{"formula": "tetragonal GdMg4Tl3", "sg": "P4/mmm, No. 123", "xc": "r2SCAN", "crystallographic density D_x [g cm⁻³]": 7.29, "cohesive energy [eV/atom]": 2.24, "DOS(E_F) [per eV per atom]": 0.31}
{"formula": "tetragonal Cs2ZnCoO4", "sg": "I-4, No. 82", "xc": "r2SCAN", "crystallographic density D_x [g cm⁻³]": 5.18, "cohesive energy [eV/atom]": 3.83}
{"formula": "rhombohedral lead metasilicate (PbSiO3)", "sg": "R3m, No. 160", "xc": "r2SCAN", "enthalpy of formation [eV/atom]": -2.26, "measured": "PbSiO3 (phase not stated): formation enthalpy -1145.7 kJ/mol, or -2.3749 eV/atom (298 K)"}
{"formula": "cubic CsPaO3", "sg": "Pm-3m, No. 221", "xc": "an optimally tuned hybrid (PBE-based)", "short-range HFX fraction α_SR (tuned) [%]": 21.3, "spread of the Wannier function used for tuning [Å²]": 1.85}
{"formula": "rhombohedral PbCdO3", "sg": "R-3, No. 148", "xc": "HSE06", "HSE06 bulk modulus [GPa]": 133, "modulus of rigidity from HSE06 [GPa]": 42, "HSE06 Young's modulus [GPa]": 113}
{"formula": "hexagonal ZrAuAl", "sg": "P63/mmc, No. 194", "xc": "r2SCAN", "enthalpy of formation [eV/atom]": -0.67}
{"formula": "orthorhombic FrNiO", "sg": "Cmcm, No. 63", "xc": "r2SCAN", "largest atom-resolved magnetic moment [μB]": 0.63, "saturation magnetic polarisation J_s [T]": 0.00, "magnetic energy difference ΔE = E_other − E_FM (lowest-energy other order) [meV per magnetic atom]": -12}
{"formula": "orthorhombic TaNbSi", "sg": "Pnma, No. 62", "xc": "PBE", "calculated bandgap energy [eV]": 0.00}
{"formula": "Eu3(PO4)2", "sg": "P-3", "xc": "r2SCAN+rVV10", "remark": "the magnetic order is undecided", "largest atom-resolved magnetic moment [μB]": 6.74, "saturation magnetic polarisation J_s [T]": 1.15, "magnetic energy difference ΔE = E_other − E_FM (lowest-energy other order) [meV per magnetic atom]": 0.0}
{"formula": "cubic Cu6B24S13", "sg": "F23, No. 196", "xc": "r2SCANh", "calculated minimum direct band gap [eV]": 2.52, "crystallographic density D_x [g cm⁻³]": 2.98, "energy relative to competing phases [meV/atom]": -38}
{"formula": "triclinic Pd4As2Se7", "sg": "P1, No. 1", "xc": "HSE06", "calculated minimum direct band gap [eV]": 1.67}
{"formula": "NiTcCl6", "sg": "Fm-3m", "xc": "r2SCAN+rVV10", "volume [Å³ per atom]": 26.5}